DFT results

| formula | case | theory | Sr-O bond length (avg.) [Å] | Sr-C bond length (avg.) [Å] | shortest H···H contact between neighboring molecules [Å] | smallest intermolecular C–H separation [Å] | shortest C···C contact between neighboring molecules [Å] |
|---|---|---|---|---|---|---|---|
| solid Sr(C14H23)2(thf) (C14H23 has SMILES CC(C)c1cc(C(C)C)c(C(C)C)[cH-]1) | C2/c molecular crystal with 2 formula units in the primitive unit cell | rev-vdW-DF2 | 2.570 | 2.837 | 2.11 | 2.86 | 3.72 |